At the PET-OMAD-S (machine-learned potential) level, Sn₂PtLa₂ (C2/m) shows a volume of 26.4 Å³/atom.